First-principles data

gas-phase dissociation BF3(OMe2) → BF2(OMe2) + F by r2SCAN-D4//ωB97X-D3(BJ) (remark: not checked against measurements) => bond strength (BDE, 0 K) 7.22 eV
gas-phase dissociation AlH2(nPr) → AlH(nPr) + H by CCSD(T)//ωB97X-D3(BJ) (remark: not checked against measurements) => bond strength (BDE, 0 K) 3.60 eV
Sb(SiH3)2 + SiH3 dissociation channel of the isolated Sb(SiH3)3 molecule by ωB97M-V//ωB97X-D3(BJ) (remark: not checked against measurements) => bond strength (BDE, 0 K) 2.56 eV
the gas-phase dissociation SeMe → Se + CH3 by B2GP-PLYP-D3(BJ)//ωB97X-D3(BJ) (remark: not checked against measurements) => bond strength (BDE, 0 K) 2.60 eV
gas-phase dissociation AlBr3(OMe2) → AlBr2(OMe2) + Br by ωB97M-V//ωB97X-D3(BJ) (remark: not checked against measurements) => bond strength (BDE, 0 K) 4.58 eV
GaCl2 + OH dissociation channel of the isolated GaCl2(OH) molecule by B2GP-PLYP-D3(BJ)//ωB97X-D3(BJ) (remark: not checked against measurements) => bond strength (BDE, 0 K) 4.24 eV
splitting of a free SnF2(OH)2 molecule into neutral SnF(OH)2 and F fragments by B2GP-PLYP-D3(BJ)//ωB97X-D3(BJ) (remark: not checked against measurements) => bond strength (BDE, 0 K) 4.67 eV
gas-phase dissociation Al(SiMe3)Cl2 → Al(SiMe3)Cl + Cl by r2SCAN-D4//ωB97X-D3(BJ) (remark: not checked against measurements) => bond strength (BDE, 0 K) 4.94 eV
the gas-phase dissociation SnF2I → SnF2 + I by B2GP-PLYP-D3(BJ)//ωB97X-D3(BJ) (remark: not checked against measurements) => bond strength (BDE, 0 K) 0.52 eV
splitting of a free BI2 molecule into neutral BI and I fragments by ωB97M-V//ωB97X-D3(BJ) (remark: not checked against measurements) => bond strength (BDE, 0 K) 1.98 eV
CH3CF=CH2 → CH3CFCH + H (gas phase), parent molecule: 2-fluoropropene by B2GP-PLYP-D3(BJ)//ωB97X-D3(BJ) (remark: not checked against measurements) => bond strength (BDE, 0 K) 4.85 eV
the gas-phase dissociation NHCl → NH + Cl by ωB97M-V//ωB97X-D3(BJ) (remark: not checked against measurements) => bond strength (BDE, 0 K) 2.69 eV